Crystal; System; Theory; Remark; Ru 3d5/2 CLS relative to the substrate component [eV]; Ru 3d5/2 CLS in the initial-state approximation, relative to the substrate peak [eV]; Final-state term of ΔE_B(Ru 3d5/2) relative to the substrate peak [eV]
clean RuAl(110) surface; "Ru atom (in O3Ru; bonded to 3 O, and to 2 Ru of the surface) of reacted RuO4 (split into O2Ru (on Al and Ru) and 2 × O (on Al and Ru)), adsorbed at a surface density of 1.00 × 10¹⁴ per cm²"; r2SCAN ΔSCF on r2SCAN+rVV10 geometries; "its lab check passed, but had no case like this; other products may be lower; less sure for a transition metal in a compound"; 2.28; 2.34; -0.06